Calculated properties

* diamond (C), Si-vacancy complex (Si_C–Va_C), charge +1, spin 1/2, about C2h symmetry, nucleus: C with 3 C at 1.51 to 1.53 Å and 1 Si at 2.00 Å, 2.7 Å from the atom with the most spin, mean of 4 alike: HSE06 hybrid DFT ¹³C hyperfine tensor eigenvalue with the smallest absolute value 15.0 MHz, intermediate-magnitude principal value of the ¹³C hyperfine tensor 15.3 MHz, ¹³C hyperfine tensor eigenvalue with the largest absolute value 40.5 MHz, core contribution to A_iso(¹³C) -9.33 MHz
* 4H-CSi, complex formed by vanadium replacing Si and a native C interstitial, 4H polytype, charge +2, spin 1/2, on the quasi-cubic site of Si, about Cs symmetry, nucleus: C with 2 C at 1.44 to 1.46 Å and 1 V at 1.78 Å, part of the defect, 1.78 Å from the atom with the most spin: HSE06 hybrid DFT ¹³C hyperfine tensor eigenvalue with the smallest absolute value -1.03 MHz, intermediate-magnitude principal value of the ¹³C hyperfine tensor 3.83 MHz, ¹³C hyperfine tensor eigenvalue with the largest absolute value 57.6 MHz, core contribution to A_iso(¹³C) -20.8 MHz